{"formula": "Mg4ZnS5", "sg": "I4/m", "xc": "GGA-PBEsol", "elastic constant C33 [GPa]": 152.3, "elastic constant C44 [GPa]": 53.96, "Poisson's ratio (Hill average)": 0.231, "longitudinal speed of sound in a polycrystal [km/s]": 6.973, "transverse speed of sound in a polycrystal [km/s]": 4.122, "elastic Debye temperature [K]": 527.8}
{"formula": "tetragonal Ta₅Cr", "sg": "P4/mmm, no. 123", "xc": "GGA-PBEsol", "elastic constant C33 [GPa]": 295.6, "elastic constant C44 [GPa]": 27.02, "Poisson's ratio (Hill average)": 0.403, "longitudinal speed of sound in a polycrystal [km/s]": 4.118, "transverse speed of sound in a polycrystal [km/s]": 1.657, "elastic Debye temperature [K]": 219.1}
{"formula": "rhombohedral Ag₂PbGeCl₆", "sg": "R3, no. 146", "xc": "GGA-PBEsol", "elastic constant C33 [GPa]": 26.32, "elastic constant C44 [GPa]": 5.05, "Poisson's ratio (Hill average)": 0.420, "longitudinal speed of sound in a polycrystal [km/s]": 2.508, "transverse speed of sound in a polycrystal [km/s]": 0.931, "elastic Debye temperature [K]": 106.5}
{"formula": "LaAu4", "sg": "I4/mmm", "xc": "GGA-PBEsol", "elastic constant C33 [GPa]": 154.9, "elastic constant C44 [GPa]": 15.82, "Poisson's ratio (Hill average)": 0.417, "longitudinal speed of sound in a polycrystal [km/s]": 3.118, "transverse speed of sound in a polycrystal [km/s]": 1.176, "elastic Debye temperature [K]": 144.2}